| Crystal | Symmetry | Case | Method | IP [eV] |
|---|---|---|---|---|
| TlSbTeO6 | P312 | (11-20) surface, 5.3 Å film | HISS | 7.75 |